Computed values

compound & case & theory & remark & gallium-71 quadrupolar coupling C_Q [MHz] & asymmetry parameter η of the electric field gradient tensor \\
\hline
amorphous indium gallium zinc oxide with an atomic ratio of In:Ga:Zn = 3:2:1 & Ga atom (neighbours O at 1.85, 1.91, 2.04 and 2.09 Å; H at 1.62 Å; nearest metal In at 3.07 Å; 1.62 Å from the defect) at an O vacancy holding one H (charge -1; as H on metal; the missing O was bonded to 2 In and 1 Ga; nearest metals Ga at 1.9 Å, In at 2.3 Å, In at 2.3 Å, In at 3.3 Å and In at 3.5 Å) & HSE06 on r2SCAN geometries & such values missed their lab check; a learned potential made the glass; it may ionize in a larger cell; metals trap two of the electrons, and in HSE06 such forms are almost never as stable as charge +1 & -28.4 & 0.26 \\